Calculated properties

TlInCl3 (space group R3), +1.5% biaxial strain in the (0001) plane, other dimensions held by DFT-PBEsol => mean nearest-neighbour distance 2.721 Å, minimum first-shell distance around Cl 2.523 Å, distance from Cl to its farthest first-shell neighbor 2.568 Å
monoclinic Pb4PtPd3 (space group Pm, No. 6), on the lattice of Pd3PtSn4 by DFT-r2SCAN => mean nearest-neighbour distance 2.688 Å, avg. NN distance at the Pb site (6 neighbors) 2.754 Å